Computed values

HSEsol predicts that the (100) surface of NbCoP (space group Pnma) (6.1 Å film) has a density of states within about 0.2 eV of the Fermi level of 0.323 states/eV per atom.

HISS predicts that orthorhombic V₄NiGa (space group Cmmm) has a density of states within about 0.2 eV of the Fermi level of 0.501 states/eV per atom.